DFT results

With B2GP-PLYP-D3(BJ)//ωB97X-D3(BJ), we obtain for the electron-attachment-induced fragmentation of vapor-phase AlClI into AlCl⁻ and neutral I (remark: not checked against measurements) a thermodynamic threshold (T = 0 K) of 1.52 eV.
Calculations on an O atom (bonded to 1 In, 1 Ga and 1 Zn; 2.70 Å from the defect) at an O vacancy holding one H (charge +1; as H on metal; the missing O was bonded to 2 Ga and 1 Zn; nearest metals Zn at 2.2 Å, Ga at 2.2 Å, Ga at 2.4 Å, Zn at 2.8 Å and Ga at 3.2 Å) in InGaZnO4 (amorphous) with r2SCAN meta-GGA (remark: such values missed their lab check; a learned potential made the glass) yield a ¹⁷O QCC (C_Q) of 4.41 MHz and an electric field gradient asymmetry parameter of 0.25.
Calculations on Cs (single atom) / free-standing pristine 1L GaS with RPBE on r²SCAN+rVV10 geometries (remark: the same calculation in r2SCAN+rVV10 missed its lab check) yield a maximum binding energy over all sites, relative to the free atom (positive = bound) of 0.93 eV and a relative energy of the permeation transition state (reference: isolated atom) of 4.86 eV.
With r²SCAN+rVV10, we obtain for atomic H adsorbed on amorphous SiO2 with 4.1 F per nm² (surface coverage 0.69 /nm²) (remark: not checked against measurements; distant slab atoms move, so it may depend on the cell's size; one small patch, and a learned potential made the glass; the surface is metastable, as it has a lower form; a bond of the surface opens) an E_ads (negative for stable adsorption) of -0.25 eV and an E_ad referenced to 0.5 H2 of 2.09 eV.
Calculations on GaCl3 adsorbed on amorphous HfO2 with 6.7 OH per nm² (coverage 0.84 per nm², intact) with RPBE-D3//r²SCAN+rVV10 (remark: not checked against measurements; one small patch, and a learned potential made the glass; counts from the monomer, though the vapour can be largely dimers; a bond of the surface opens) yield an E_ads (negative for stable adsorption) of -1.89 eV.
With r²SCAN with HSE06 band edges, we obtain for Ge incorporated on the Pb sublattice (GePb) in macedonite (TiPbO3) (chemical potentials referenced to the elemental phases) (remark: not checked against measurements) a defect formation energy E^f for a mid-gap Fermi level of 0.80 eV and a stable charge state q at midgap E_F of 0.00 e.
Calculations on thermal ALD of Ru on Ru(0001) from Ru(EtCp)(dmpd), then O3, then H2 (doses: 10 Pa for 2 s then 100 Pa for 10 s then 100 Pa for 10 s, with 5 s purges, dmpd: 2,4-dimethylpentadienyl) with a mean-field microkinetic model on optB88-vdW//rev-vdW-DF2 (worse than guessing on published processes) (remark: this model missed its lab check; the model has no sink for the precursor's carbon, so any that stays limits growth; self-limited growth) yield a net Ru GPC at 300 °C of 1.3 atoms/nm² and a net Ru GPC at 400 °C of 1.3 atoms/nm².
With r²SCAN+rVV10, we obtain for wurtzite AlN with Ca on 16.7% of the cation sites and Hf on 16.7% of the cation sites ((0001) film at +3% biaxial strain, one quasi-random Al32Ca8Hf8N48 cell, single domain) (remark: not checked against measurements) an e33 of 2.53 C m⁻², an e31 of -0.47 C m⁻², an e15 of -0.11 C m⁻² and a substrate-clamped piezoelectric coefficient (e31,f) of -2.06 C m⁻².
Calculations on vanadium (V, which isn't a vacancy) on Si's site in β-Si3N4 (P63/m) (net spin 0 μB at charge +1 and 1 μB at charge 0) with DD-r²SCAN + one-dimensional multiphonon theory with HSE06 coupling (remark: depends on where the coupling is taken; such values missed their lab check badly, and real capture can be far faster) yield a hole capture cross-section σ_p at 300 K via direct multiphonon emission, defect charge q = 0 before capture of 9.2e-20 cm².
Calculations on the reaction NH2* + EtOH → OEt* + NH3 (EtOH = ethanol) on AlN(0001) surface terminated by NH2 on three quarters of the top Al and by NH3 on the remaining quarter (1.00 nm² slab cell, gas phase at 10 Pa) with transition-state theory on HSE06-D3(BJ)//r²SCAN+rVV10 (remark: r2SCAN+rVV10 missed its lab check on sticking probabilities; an unconfirmed saddle; the polar slab has an unscreened field; with estimated vibrations) yield an activation energy for reaction out of the adsorbed state from the Arrhenius equation at 250 °C of 2.85 eV, a decadic logarithm of the rate coefficient in s⁻¹ for reaction out of the adsorbed state at 250 °C of -14.5 and a log10 of the probability of reaction per gas-surface collision at 250 °C of -30.0.
Calculations on the 18 In atoms in In-Ga-Zn oxide (amorphous, 1:1:2 metal atomic ratio) (quenched structure 6, no defects) with r2SCAN meta-GGA (remark: such values missed their lab check, which had only other elements; a learned potential made the glass) yield an average absolute nuclear quadrupole coupling constant C_Q of ¹¹⁵In across all sites of 199 MHz, a mean absolute ¹¹⁵In quadrupolar coupling constant C_Q over the 8 sites coordinated by 5 O atoms of 221 MHz and a mean absolute ¹¹⁵In quadrupolar coupling constant C_Q over the 10 sites coordinated by 6 O atoms of 182 MHz.
With RPBE, we obtain for the coincidence interface of Si-terminated NiSi2(111) with Ti-terminated TiN(111) (7:12 heterointerface supercell, azimuthal angle 10.9°, misfit strain of -2.8% and -2.8% accommodated in TiN) (remark: not checked against measurements; an idealized interface) a W_cl inside NiSi2 (interfacial NiSi2 layer stays attached) of 1.61 J/m^2.
With r²SCAN-D4/SMD//B3LYP-D4, we obtain for the aqueous cleavage of the Si-N bond of Si(NHSiH3)2F-NHSiH3 (a cluster model of silicon nitride) by NH2OH (by its O) (3 extra explicit H2O, [etchant] = 1 M, associative pathway) (remark: this method missed its lab check; ωB97M-V's Si-N barriers are far below those from measured etch rates) a Gibbs free energy barrier at 25 °C (largest rise from the reactants or any preceding minimum) of 52.9 kJ mol⁻¹ and a log10 k (Eyring, per bond, k in s⁻¹, 25 °C, 1 M etchant) of 3.5.
Calculations on the surface reaction Mo(C2H5)Cl4(ads) + H(ads) → MoCl4(ads) + C2H6(ads) on Mo(110) with harmonic transition-state theory on rev-vdW-DF2 (remark: this method missed its lab check on barriers; only an estimate, as no saddle converged; a reactant or product has no intact minimum; further bonds break past the saddle) yield a log10 of the site-normalized backward rate constant in s⁻¹ at unit coverages, 300 °C of -3.9.
Calculations on interstitial vanadium inside the layer in free-standing monolayer 2H-MoTe2 with dielectric-dependent range-separated hybrid r²SCAN (remark: the defect holds the carrier little better than the perfect sheet does; such values missed their lab check) yield an acceptor ionization energy (0/-1) of 1.69 eV, a transition level ε(0/-1) measured down from the CBM of 0.22 eV, a (0/-1) charge transition level relative to the vacuum level of -3.71 eV, a transition level ε(-1/-2) measured from the VBM of 2.18 eV, a transition level ε(-1/-2) measured down from the CBM of -0.27 eV and a (-1/-2) charge transition level relative to the vacuum level of -3.22 eV.
With RPBE//rev-vdW-DF2, we obtain for CH2CH adsorbed on Al/Ir-terminated IrAl(110) (remark: the same calculation in rev-vdW-DF2 missed its lab check) a formation energy referenced to gas-phase CH4 and H2 of 2.39 eV.
With r²SCAN + T-matrix and Boltzmann transport, we obtain for interstitial B in 4H-SiC (P63mc) (4H polytype, charge +3, no free-carrier scattering, 1e20 defects/cm³, averaged over directions) (remark: this method missed its lab check on dopants that give free carriers; the defect's scattering is probably a little low) a drop in κ_lat at T = 300 K of 28 % and a thermal resistivity increment ΔW (300 K) of 0.92 m K/kW.
Calculations on Al(CH3)3 adsorbed on Si(100)-(2×1) with each dimer atom bonded to a single F (coverage 0.85 per nm², reacted: split into AlC2H6F (with F from the surface, on F) and CH3 (on Si), 1 Al-C bond opened) with ωB97M-V//r²SCAN+rVV10 (remark: not checked against measurements; counts from the monomer, though the vapour can be largely dimers; other products may be lower) yield a ΔE_ads, reactive, from the gas phase (exothermic < 0) of -2.38 eV.
Calculations on the sublimation 2 CdCl2(s) → Cd2Cl4(g) (layered structure, space group R-3m, 1 formula unit per primitive cell) with r²SCAN-D4//rev-vdW-DF2 (remark: the same calculation in rev-vdW-DF2 missed its lab check on differences between like compounds) yield an electronic energy change on sublimation (no vibrational terms) of 272.4 kJ mol⁻¹ and a molar enthalpy of sublimation at T = 298 K of 267.6 kJ mol⁻¹.
Calculations on a Pca2_1 ZrO2 (001) slab in vacuum (6 cation layers) (clean slab at +1.5% equibiaxial strain, polar axis along [001], surfaces named for the initial (as-cut) polarization direction) with r²SCAN+rVV10 (remark: not checked against measurements; the film left that phase as it relaxed, and what it became depends on the search) yield an effective CN in cation plane 1, counted from the surface toward which the polarization points of 5.2, an effective CN in cation plane 2, counted from the surface toward which the polarization points of 6.7, an effective CN in cation plane 3, counted from the surface toward which the polarization points of 6.7, an effective CN in cation plane 4, counted from the surface toward which the polarization points of 6.7, an effective CN in cation plane 5, counted from the surface toward which the polarization points of 6.7 and an effective CN in cation plane 6, counted from the surface toward which the polarization points of 5.2.
With rev-vdW-DF2 on r²SCAN+rVV10 geometries, we obtain for 1T-ZrS2 monolayer, free-standing, with adjacent upper-face and lower-face S vacancies at minimum separation and one Sb atom (remark: not checked against measurements; may not be converged; the empty opening is metastable; leaving the opening costs more) a through-sheet diffusion barrier from where the atom lands of 1.53 eV.
With a mean-field microkinetic model on RPBE//rev-vdW-DF2 (worse than guessing on published processes), we obtain for thermal ALD of RuAl on Al-terminated RuAl(100) from Ru(dmbd)(CO)3, then Al(CH3)3 (doses: 10 Pa for 2 s then 100 Pa for 10 s, with 5 s purges, dmbd: 2,3-dimethylbutadiene) (remark: this model missed its lab check; growth from the precursor alone may be false; the model has no sink for the precursor's carbon, so any that stays limits growth; no growth of RuAl; that may be false, as this functional puts deposition too far uphill; the co-reactant alone keeps depositing its own metal; not yet steady) a net Al GPC at 400 °C of 0.12 atoms/nm² and a net Ru GPC at 400 °C of 0.00 atoms/nm².
Calculations on a Ga atom (neighbours O at 1.83, 1.83, 1.90 and 1.93 Å; nearest metal Ga at 2.82 Å; 3.17 Å from the defect) at interstitial H (charge +1; as a hydroxyl; nearest metals Ga at 2.5 Å, Ga at 2.5 Å, Ga at 2.7 Å, Ga at 2.8 Å and Ga at 3.1 Å) in a-InGaO (In:Ga = 1:5) with HSE06 on r²SCAN geometries (remark: such values missed their lab check; a learned potential made the glass) yield a gallium-71 quadrupolar coupling C_Q of 23.7 MHz and an electric field gradient asymmetry parameter of 0.36.
Calculations on the reaction Al(C2H5)3* → Al(C2H5)2* + C2H5* on Al/Ni-terminated NiAl(110) precovered with 3.0 (Cp) per nm² (surface cell area 1.64 nm²) with rev-vdW-DF2 (remark: this method missed its lab check on clean surfaces' barriers) yield an activation barrier relative to the adsorbed reactant of 1.45 eV and an energy of the activated complex relative to the reactant in the gas phase of 0.51 eV.